Calculated properties

Formula; Space group; Case; Theory; Volume [Å^3/atom]
InAlGa2As4; I-4, tetragonal; -; r2SCAN meta-GGA; 24.1
HfNiCuIn; F-43m, cubic; -2% equibiaxial strain in (001); MS0; 15.0